Calculated properties

Within r2SCAN+rVV10, a (001) slab of V11Fe [No. 71] (18.6 Å thin film) is found to have a vacuum work function of 5.0 eV.
Within GGA-PBEsol, a (001) slab of NpSi [No. 63] (10.2 Å thin film) is found to have a vacuum work function of 4.2 eV.
A sheet of Lu2SnCl2 [P-3m1] (2 layers) was studied in LDA, where its vacuum work function equals 3.6 eV.
A (010) slab of AgSnMnTe3 [No. 11] (8.1 Å thin film) was studied in r²SCAN, where its vacuum work function equals 5.0 eV.
A (001) thin film of NiAu (ca. 14 Å thick) was studied in MS0 (remark: doubtful), where its vacuum work function equals 5.0 eV.
A (010) slab of Pt5Al [No. 65] (17.5 Å thin film) was studied in r²SCAN, where its vacuum work function equals 5.4 eV.
Within r2SCAN+rVV10, a (100) slab of Co2Cu5 [No. 71] (4.9 Å thin film) (remark: doubtful: the run may have ended in a false, metastable or unconverged electronic or spin state) is found to have a vacuum work function of 4.5 eV.
A (11-20) slab of CaBSi [No. 187] (8.8 Å thin film) was studied in HISS (remark: doubtful), where its vacuum work function equals 3.5 eV.
A (110) film of MnAl4 (about 9 Å thick ({210} on the underlying cubic axes), with Tl for the outermost Al) was studied in GGA-PBEsol, where its vacuum work function equals 4.1 eV.
A (0001) slab of Fe5Co2 [No. 166] (11.3 Å thin film) was studied in vdW-DF2, where its vacuum work function equals 4.4 eV.
Within r²SCAN, a (001) slab of Pt2Ni [No. 139] (5.5 Å thin film) is found to have a vacuum work function of 5.4 eV.
Within r²SCAN, a sheet of TiSe2 [R-3m] (3 layers) (remark: doubtful) is found to have a vacuum work function of 5.4 eV.
Within vdW-DF3-opt2, a (11-20) slab of Y3C2 [No. 166] (7.2 Å thin film) is found to have a vacuum work function of 2.8 eV.
A (0001) slab of ordered W0.5Mo0.5Ru3 [No. 164] (8.6 Å thin film) was studied in r²SCAN, where its vacuum work function equals 4.7 eV.
Within GGA-PBEsol, a (100) slab of TaNb2C3 [No. 129] (4.7 Å thin film) is found to have a vacuum work function of 4.1 eV.
Within GGA-PBEsol, a (0001) slab of Mn3C2 [No. 167] (8.8 Å thin film) is found to have a vacuum work function of 5.3 eV.
Within r²SCAN, a (110) slab of Mn2CoSn [No. 216] (8.4 Å thin film) is found to have a vacuum work function of 4.4 eV.
Within r2SCAN+SOC, a (110) slab of IrRh3 [No. 47] (8.8 Å thin film) is found to have a vacuum work function of 5.2 eV.
Within HSE, a free-standing 2D crystal of TiNiSnS3 is found to have a vacuum work function of 3.9 eV.
A (110) thin film of Ta3MnRu2 (ca. 9 Å thick) was studied in TASK, where its vacuum work function equals 4.4 eV.
Within GGA-PBEsol, a (010) thin film of Rh3CuZn2 (thickness ≈ 13 Å, indexed as {110} in the underlying cubic cell, Au substituted for the outermost Cu) is found to have a vacuum work function of 5.2 eV.
A (100) thin film of BaNi2Si (≈10 Å thick, Ba → La substitution at the outermost Ba sites) was studied in optPBE-vdW, where its vacuum work function equals 3.7 eV.
The (110) surface of TiHfNbC3 [I4mm] (8.9 Å film) was studied in GGA-PBEsol, where its vacuum work function equals 3.9 eV.
A (11-20) slab of RhAl3 [No. 194] (10.6 Å thin film) was studied in HISS, where its vacuum work function equals 4.7 eV.